Simulation summary

Q: What does v2-sregTM give for trigonal VTaSiC3 (P3m1) (under uniaxial strain of +1% in the [1-100] direction, other dimensions fixed)?
A: The N(E) within ~0.2 eV of E_F is 0.468 states/eV per atom.

Task: estimate the GGA-PBEsol result for monoclinic MoAs2 (molybdenum diarsenide) (C2/m) (+3.6% (001) biaxial strain, out-of-plane dimension fixed).
Answer: N(E) within ~0.2 eV of E_F 0.443 states/eV per atom, strain energy per atom 42.82 meV/atom and avg. in-plane stress (+ = tension) 10.45 GPa

Task: estimate the GGA-PBEsol result for monoclinic Zr2CoNiSi2 (C2/m) (uniaxial strain ∥ [100]: +0.75%).
Answer: N(E) within ~0.2 eV of E_F 0.579 states/eV per atom, strain energy per atom 0.772 meV/atom and uniaxial stress σ (positive in tension) 2.084 GPa

Task: estimate the optB86b-vdW+U result for ScSnO (P4/nmm).
Answer: N(E) within ~0.2 eV of E_F 0.259 states/eV per atom

Q: What does HSEsol give for trigonal ZrTaSTe3 (P3m1)?
A: The N(E) within ~0.2 eV of E_F is 0.502 states/eV per atom.

Q: What does r²SCAN give for Ta5Mn4Ni (P4/mmm) (at 8 GPa)?
A: The N(E) within ~0.2 eV of E_F is 0.551 states/eV per atom.

Q: What does vdW-DF give for monoclinic La2V2B3 (C2/m) (same cell size and shape as La2V2C3)?
A: The N(E) within ~0.2 eV of E_F is 0.664 states/eV per atom.

Q: What does SCAN give for tetragonal AgCuSeO4 (I-4) (same cell size and shape as AgCuSO4)?
A: The N(E) within ~0.2 eV of E_F is 0.222 states/eV per atom.

Task: estimate the GGA-PBEsol result for Zr2BC (Cmcm).
Answer: N(E) within ~0.2 eV of E_F 0.366 states/eV per atom, Voigt–Reuss–Hill shear modulus 141.5 GPa, Young's modulus (Voigt–Reuss–Hill average) 345.0 GPa, Poisson's ratio (Hill) 0.219, polycrystalline P-wave velocity 7.800 km/s and transverse sound velocity v_t of the polycrystalline aggregate 4.677 km/s

Q: What does TASK give for 1T-NbTe2 (P-3m1) (-0.8% uniaxial strain along [11-20])?
A: The N(E) within ~0.2 eV of E_F is 0.580 states/eV per atom and the Fermi-surface average of v_F is 4.891 10⁵ m/s.

Task: estimate the r²SCAN result for L10 AuCu (P4/mmm) (-1.5% equibiaxial strain in (100)).
Answer: N(E) within ~0.2 eV of E_F 0.285 states/eV per atom, Fermi-surface average of v_F 11.83 10⁵ m/s, strain energy per atom 2.762 meV/atom and avg. in-plane stress (+ = tension) -1.546 GPa

Q: What does HSE06 give for orthorhombic LiAg4 (Immm)?
A: The N(E) within ~0.2 eV of E_F is 0.224 states/eV per atom.